DFT results

We ran r2SCAN+D3(BJ) on BiSb3P4Te4 in No. 1 and found that its ρ is 5.281 g/cm^3, its ⟨dNN⟩ is 2.443 Å, its unit-cell edge length a is 6.666 Å, its unit-cell parameter b is 7.742 Å, its cell parameter along the c axis is 8.489 Å and its d_avg (Te site to first-shell neighbours) is 2.517 Å.
When KIn2Cu3P2 (potassium indium copper phosphide) in No. 166 is calculated with DFT (r2SCAN), the ρ is 5.313 g/cm^3, the ⟨dNN⟩ is 2.572 Å, the unit-cell edge length a is 5.582 Å, the cell parameter along the c axis is 18.11 Å and the ⟨d⟩ from the In site to its 14 NNs is 3.241 Å.